| compound | space group | method | result |
|---|---|---|---|
| MgMn2S4 | Fd-3m | GGA-PBE | magnetic moment 0.6 Bohr magnetons per atom |
| CsY2CuS4 | Cmcm | r²SCANh | calculated electronic band gap 1.8 eV |